DFT results

compound; space group; case; theory; volume [Å³/atom]
HfTi₂C₃; P-3m1, #164; -; DFT-PBEsol; 10.7
ordered Ga₀.₅Al₀.₅N; P4/mmm, #123; pressurized to 5 GPa; DFT (LDA); 8.5